Simulation summary

lone W adatom on 1.5% biaxially compressed Cu(111) by transition-state theory on RPBE with r²SCAN+rVV10's prefactor (remark: not checked against measurements; only a scale, as the barrier is under 3 kT) -> k_hop per path along the easiest direction (T = 25 °C) 6.3e+11 s⁻¹, k_hop per path along the easiest direction (T = 100 °C) 7.3e+11 s⁻¹, k_hop per path along the easiest direction (T = 250 °C) 8.5e+11 s⁻¹, k_hop per path along the easiest direction (T = 400 °C) 9.3e+11 s⁻¹
O vacancy near the interface of orthorhombic Hf0.5Zr0.5O2(100) on amorphous SiO2, 3.3 Å into the amorphous SiO2 from interface 2, at a site bonded to 2 Si by hybrid DFT (HSE06) (remark: one site in one model; this method missed its lab check) -> a_iso (29Si, atom with the most spin, q = +1) -274.2 MHz
gas-phase reaction Hf(MeCp)2Me(OMe) → Hf(MeCp)Me(OMe) + MeCp by ωB97M(2)//PBE0-D3(BJ) (remark: not checked against measurements) -> bond-breaking enthalpy at 298 K 413.5 kJ mol⁻¹
monoclinic HfO2 in P21/c, Si on Hf's site, charge 0, C1 symmetry by DFT (r2SCAN) -> mean Si–O distance (defect Si to 3 O neighbours) 1.669 Å, total spin moment m_spin 0 μB
methyl-terminated amorphous SiO2 with residual OH (2.8 Si-CH3 and 1.4 OH per nm²), a model of SiOCH, reaction O-H* + Si(nBu)(OH)3 → O-Si(nBu)(OH)2* + H2O (Si(nBu)(OH)3 = butyltrihydroxysilane), 1.45 nm² cell by optB88-vdW//r²SCAN+rVV10 (remark: r2SCAN+rVV10 missed its lab check on barriers; one patch of a glass that a learned potential made; the slab may have a lower form) -> activation barrier from the adsorbed state 1.44 eV, ETS − E(separated reactants) 0.08 eV
the gas-phase dissociative electron attachment e⁻ + OsOCl → OsO + Cl⁻ by CCSD(T)//ωB97X-D3(BJ) (remark: not checked against measurements; some of this molecule's thresholds have a large triples correction; a ground state's spin is unsure; lacks the spin-orbit correction) -> thermochemical threshold Eth(0 K) 0.83 eV
N-doped (10-12)[1-210] symmetric tilt GB in hcp Ru, one solute atom per 0.69 nm² by DFT (r2SCAN) (remark: only its sign was checked against measurements) -> change in ideal work of separation per segregant atom, Rice-Wang thermodynamic model, segregant remaining at its as-fractured site (negative if embrittling) -1.28 eV, work of separation with solute minus that without, per area (solute not moved to another surface site after cleavage) -0.30 J/m²
C54 TiSi2, r2SCAN structure, axes a < b < c by DFT-PBEsol -> ρλ along the a axis at constant λ 10.8 ×10⁻¹⁶ Ω m², (ρ₀λ)_b, constant mean free path 12.1 ×10⁻¹⁶ Ω m², (ρ₀λ)_c, constant mean free path 13.9 ×10⁻¹⁶ Ω m², product of bulk resistivity and electron mean free path ρ0λ (constant λ, conductivity averaged over directions) 12.1 ×10⁻¹⁶ Ω m²
reaction of Zn(C2H5)2 with HCl to form Zn(C2H5)Cl and C2H6 in the gas phase by ωB97M-V//ωB97X-D3(BJ) (remark: this method missed its lab check on activation energies) -> activation enthalpy ΔH‡ at 298 K for the singlet pathway from isolated reactants 23.1 kJ mol⁻¹
gas-phase reaction Hf(MeCp)2(CH3)2 + SiH3NHSiH3 → Hf(N(SiH3)2)(MeCp)(CH3)2 + MeCpH, second reactant: a molecular model of an imide bridge; surface modeled: silicon nitride; MeCpH: 1-methylcyclopentadiene by ωB97X-D3(BJ) -> Hf-N distance (new bond, first product) 2.07 Å, Hf–N Mayer bond order in the first product (new bond) 0.86, Hf Hirshfeld charge (first product) 0.65 e, interatomic distance R(H-C) of the newly created bond in the second product 1.11 Å, BO_Mayer(H–C) of the new bond in product 2 0.92
hydrogen-passivated Si0.5Ge0.5(100)-2×1 surface with a single H bonded to every dimer atom, etch step (*Si)SiF3 + HF(g) + H2O(g) → *SiH + H2O(g) + SiF4(g) (HF breaking the last Si-Si back bond, with H2O as the proton's relay; once the site has reacted with 2 HF), at the Si that starts bonded to F at 1.58, F at 1.59, F at 1.59 and Si at 2.33 Å, whose 2.33 Å bond breaks, 1.22 nm² cell by r²SCAN+rVV10 (remark: one random arrangement of the alloy) -> ZPE correction to the coadsorption energy of both molecules before reaction 0.15 eV
Ni5Al3 in Cmmm, Ni_i, with the a axis shorter than b by r²SCAN + transition-state theory with r²SCAN vibrations (remark: this method missed its lab check on diffusion in compounds) -> log10 Dd ∥ c (defect diffusivity in cm²/s, T = 300 °C) -6.2
polar orthorhombic (Pca21) HfO2 with Ba on 3.12% of the cation sites and compensating vacancies on 1.56% of the O sites, stress-free, one quasi-random Hf31BaO63 cell, uniform polarization reversal through the tetragonal structure by HSE06 on r²SCAN+rVV10 geometries -> computed band gap (at the transition state) 5.6 eV
the gas-phase reaction Ni(iPr-fmd)2 → Ni(iPr-fmd) + iPr-fmd, iPr-fmd: N,N'-diisopropylformamidinato by ωB97M-V//PBE0-D3(BJ) (remark: not checked against measurements; a ground state's spin is unsure) -> bond-breaking enthalpy at 298 K 335.8 kJ mol⁻¹, Gibbs energy change on reaction at 298 K and 1 bar 266 kJ mol⁻¹, Gibbs energy change on reaction at 500 K and 1 bar 217 kJ mol⁻¹, Gibbs energy change on reaction at 700 K and 1 bar 169 kJ mol⁻¹
amorphous phase of In-Ga-Zn-O with 3:1:2 cation stoichiometry, O atom (bonded to 3 In and 1 Zn; 3.46 Å from the defect) at an O vacancy holding one H (charge +1; as H on metal; the missing O was bonded to 4 In; nearest metals In at 2.0 Å, In at 2.3 Å, In at 2.4 Å, In at 2.4 Å and In at 3.4 Å) by HSE06 on r²SCAN geometries (remark: such values missed their lab check; a learned potential made the glass; the structure isn't a minimum in HSE06; includes a lasting rearrangement of the glass) -> nuclear quadrupole coupling constant C_Q of ¹⁷O -1.44 MHz
substitutional O on one Te site with an adjacent Te vacancy on the opposite side of free-standing monolayer 2H-MoTe2 by r²SCAN+rVV10 with spin–orbit coupling (remark: such values missed their lab check) -> ε(2+/+) − Ev -0.56 eV, Ec − ε(2+/+) 1.59 eV, absolute (+2/+1) transition level (vacuum level = 0) -5.50 eV, ε(+/0) − Ev -0.25 eV, Ec − ε(+/0) 1.28 eV, absolute (+1/0) transition level (vacuum level = 0) -5.19 eV